Simulation summary

[PBEsol] SiO2(101) (α-cristobalite, 4.9 single silanols/nm²), band of the rock of CH2 bonded to two C (the lower in wavenumber of 2 such; one mode per cell) at the reacting site after the step O-H* + Ir(MeCp)(chd) → O-Ir(chd)* + MeCpH (chd = 1,3-cyclohexadiene), 1.6 nm² cell (remark: not checked against measurements; the product may have lower forms; rough, from few k-points): total in-plane IR intensity per cell (both components added) = 0.7 km/mol